## CaMgGe4O10 [Pmc21]
r2SCAN meta-GGA results
average distance d_avg from Mg to the 8 nearest atoms: 2.380 Å